First-principles data

According to PBEsol, a neutral vacant platinum site (5-fold site) in CaPt2ZnSi (space group P4/nmm) (30-atom supercell, referenced to the pure elements) has a formation energy of 2.25 eV.
At the PBEsol level, a neutral vacant oxygen site (2-fold site) in glaserite-type Cs3NaMo2O8 (28-atom supercell, referenced to the pure elements) shows a formation energy of 5.01 eV.
At the PBEsol level, a neutral vacant niobium site in NbAu2Zn3 (space group P4/mmm) (24-atom supercell, referenced to the pure elements) shows a formation energy of 1.99 eV.
At the SevenNet-0 (machine-learned potential) level, a neutral S vacancy (site 5 of 9) in Hf3Zr2S9Se (space group P3m1) (45-atom cell, from the pure elements) (remark: doubtful: it includes the strain energy of another functional's geometry) shows a formation energy of 2.43 eV.